| Compound | Symmetry | Case | Theory | Calculated largest energy gap near the Fermi level [eV] | Calculated HOMO-LUMO gap [eV] |
|---|---|---|---|---|---|
| ReSeTe | - | neutral Se vacancy (site 1 of 2) in a sheet, 36-atom cell | HSE | 0.893 | 0.893 |
| Lu2ScAlO6 | C2/m | - | HSE03 | 5.289 | 5.289 |